Relaxed structures from a DFT study of the reaction SiH2Cl2(g) + Cl* → H* + SiHCl3(g) (exchange with a surface group; the two bonds swap partners) at a surface Ge atom on Cl-covered Ge(001)-2×1

They can include metastable forms and reference structures, such as a clean host or a free molecule. Learned potentials proposed many of the starting structures, and made any amorphous part.

A slab (Cl18Ge112H34Si), relaxed in r2SCAN+rVV10 with the first 64 atoms held:
165
Lattice="16.001 0 0 0 16.001 0 0 0 27.5" pbc="T T F"
H 2 0.829 6
H 6 0.829 6
H 10.001 0.829 6
H 14.001 0.829 6
H 2 3.171 6
H 6 3.171 6
H 10.001 3.171 6
H 14.001 3.171 6
H 2 4.829 6
H 6 4.829 6
H 10.001 4.829 6
H 14.001 4.829 6
H 2 7.171 6
H 6 7.171 6
H 10.001 7.171 6
H 14.001 7.171 6
H 2 8.83 6
H 6 8.83 6
H 10.001 8.83 6
H 14.001 8.83 6
H 2 11.172 6
H 6 11.172 6
H 10.001 11.172 6
H 14.001 11.172 6
H 2 12.83 6
H 6 12.83 6
H 10.001 12.83 6
H 14.001 12.83 6
H 2 15.172 6
H 6 15.172 6
H 10.001 15.172 6
H 14.001 15.172 6
Ge 2 2 7
Ge 6 2 7
Ge 10.001 2 7
Ge 14.001 2 7
Ge 2 6 7
Ge 6 6 7
Ge 10.001 6 7
Ge 14.001 6 7
Ge 2 10.001 7
Ge 6 10.001 7
Ge 10.001 10.001 7
Ge 14.001 10.001 7
Ge 2 14.001 7
Ge 6 14.001 7
Ge 10.001 14.001 7
Ge 14.001 14.001 7
Ge 0 2 8.414
Ge 4 2 8.414
Ge 8.001 2 8.414
Ge 12.001 2 8.414
Ge 0 6 8.414
Ge 4 6 8.414
Ge 8.001 6 8.414
Ge 12.001 6 8.414
Ge 0 10.001 8.414
Ge 4 10.001 8.414
Ge 8.001 10.001 8.414
Ge 12.001 10.001 8.414
Ge 0 14.001 8.414
Ge 4 14.001 8.414
Ge 8.001 14.001 8.414
Ge 12.001 14.001 8.414
Ge 4.027 0 9.823
Ge 7.971 0 9.821
Ge 12.029 -0.001 9.822
Ge 15.974 0 9.823
Ge 4.027 4 9.824
Ge 7.973 4.002 9.824
Ge 12.028 4.001 9.823
Ge 15.973 4.001 9.824
Ge 4.028 8 9.823
Ge 7.973 8 9.824
Ge 12.028 8 9.823
Ge 15.974 8 9.824
Ge 4.026 12.001 9.823
Ge 7.971 12.002 9.821
Ge 12.029 12.001 9.822
Ge 15.974 12.001 9.823
Ge 2 0 11.161
Ge 2 4 11.161
Ge 10.001 4.003 11.162
Ge 2 8 11.161
Ge 10.001 7.998 11.162
Ge 2 12 11.161
Ge 10 12.004 11.155
Ge 10 15.998 11.154
Ge 5.999 0 11.309
Ge 14.001 0 11.309
Ge 6 4.001 11.311
Ge 14 4.001 11.311
Ge 6.001 8 11.311
Ge 14 7.999 11.311
Ge 5.999 12.001 11.309
Ge 14.001 12.001 11.309
Ge 2 2 12.538
Ge 9.999 1.996 12.527
Ge 2 6 12.538
Ge 10.003 6 12.546
Ge 2 10 12.538
Ge 9.999 10.004 12.527
Ge 2 14.001 12.537
Ge 9.999 14.001 12.534
Ge 5.999 2 12.766
Ge 14.002 2 12.765
Ge 6.002 6 12.77
Ge 14 6 12.772
Ge 5.999 10.001 12.766
Ge 14.002 10 12.765
Ge 5.999 14.001 12.766
Ge 14.001 14.001 12.766
Ge 0.089 2 14.082
Ge 3.911 2 14.082
Ge 8.093 1.998 14.071
Ge 11.907 1.996 14.069
Ge 0.09 5.999 14.082
Ge 3.911 6 14.082
Ge 8.091 6 14.089
Ge 11.912 6.001 14.095
Ge 0.089 10 14.082
Ge 3.911 10.001 14.082
Ge 8.092 10.004 14.071
Ge 11.907 10.005 14.069
Ge 0.089 14 14.081
Ge 3.91 14.001 14.081
Ge 8.089 14.001 14.078
Ge 11.91 14.001 14.076
Ge 0.739 -0.001 15.336
Ge 3.26 0 15.337
Ge 8.739 0 15.333
Ge 11.26 -0.001 15.333
Ge 0.74 4 15.338
Ge 3.261 4 15.338
Ge 8.732 3.992 15.34
Ge 11.26 3.989 15.336
Ge 0.74 8 15.337
Ge 3.261 8.001 15.337
Ge 8.732 8.008 15.34
Ge 11.26 8.013 15.336
Ge 0.739 12 15.337
Ge 3.26 12.001 15.338
Ge 8.74 12.001 15.333
Ge 11.26 12.002 15.333
Cl 7.939 3.944 17.337
Cl 12.075 3.913 17.332
Cl 7.942 8.053 17.338
Cl 12.07 8.088 17.334
Cl -0.001 0 17.355
Cl 3.999 0 17.356
Cl 8 -0.001 17.351
Cl 0.008 4.003 17.36
Cl 3.991 4.002 17.36
Cl 0.005 7.998 17.358
Cl 3.994 8 17.358
Cl 0.002 12 17.357
Cl 3.997 12.002 17.357
Cl 8 12.002 17.351
Cl 12 12.005 17.351
Cl 12 15.996 17.351
H 9.974 5.994 18.316
Si 10.441 5.991 19.71
H 11.907 6.011 19.839
Cl 9.736 4.301 20.616
Cl 9.687 7.646 20.639
